Simulation summary

Q: What does PET-MAD-S 1.6 (machine-learned potential) give for TiTaW6 in Pmmm ((001) plane strained biaxially by +0.8%)?
A: The V/N is 16.4 Å³ per atom.